First-principles data

| Crystal | Space group | Theory | Result |
|---|---|---|---|
| C14H14N2O5 | #2 | r²SCAN | r2SCAN gap without the coupling 2.55 eV |
| LaZn2Al | Cmcm | r²SCAN | mean Bader charge (La) 1.30 e; mean Bader charge (Zn) -0.60 e; mean Bader charge (Al) -0.10 e |